Within HSEsol, Sc3AlIn2N6 (scandium aluminum indium nitride) (Pmm2) (remark: doubtful: it includes the strain energy of another functional's geometry) is found to have an energy of mixing from ScInN2 and ScAlN2 in the Pmm2 structure of 44.99 meV/atom.